First-principles data

diamond cubic Si (space group Fd-3m), In on Si's site next to interstitial O, charge 0, spin 1/2, about Cs symmetry, nucleus: Si with 4 Si at 2.35 to 2.37 Å, 3.73 Å from the atom with the most spin, mean of 2 alike
functional: PBEsol on HSE06 geometries
Voronoi atomic spin population ρ: 0.030 electrons

4H-SiC (space group P63mc), interstitial Ta, 4H polytype, charge 0, spin 1/2, about C3v symmetry, nucleus: C with 4 Si at 1.79 to 2.00 Å and 1 Ta at 2.20 Å, 2.2 Å from the atom with the most spin, mean of 3 alike
functional: r2SCAN on HSE06 geometries
Voronoi atomic spin population ρ: 0.062 electrons

m-hafnium dioxide, ruthenium dopant on a hafnium site, charge +2, spin 1, about C1 symmetry, nucleus: Ru with 7 O at 1.85 to 2.13 Å, part of the defect and with the most spin
functional: DD-PBE0 on HSE06 geometries
Voronoi atomic spin population ρ: 1.359 electrons

beta-trisilicon tetranitride (space group No. 176), germanium–oxygen defect pair (Ge_Si–O_i), charge -1, spin 1/2, about C1 symmetry, nucleus: Si with 4 N at 1.71 to 1.74 Å, 2.84 Å from the atom with the most spin
functional: PBEsol on HSE06 geometries
remark: this charge is never the stable one
Voronoi atomic spin population ρ: 0.002 electrons

α-quartz silicon(IV) oxide, osmium dopant on a silicon site, charge +1, spin 1/2, about C2 symmetry, nucleus: Os with 4 O at 1.80 to 1.83 Å, part of the defect and with the most spin
functional: PBEsol on HSE06 geometries
Voronoi atomic spin population ρ: 0.581 electrons

wurtzite GaN (space group P63mc), vacancy of N, charge 0, spin 1/2, about Cs symmetry, nucleus: Ga with 4 N at 1.94 to 1.95 Å, 5.57 Å from the atom with the most spin, mean of 4 alike
functional: r2SCAN on HSE06 geometries
Voronoi atomic spin population ρ: 0.006 electrons